First-principles data

(100) AlRh2Ti surface (space group I4/mmm), 8.2 Å film by r²SCAN -> electronic density of states near the Fermi level (within about 0.2 eV) 0.668 states/eV per atom